{"formula": "Si: silicon with 1 As and 1 B added, and 1 Si removed, in charge state −1, structure 458d4e", "xc": "PBEsol", "energy change from the start [eV]": -0.44}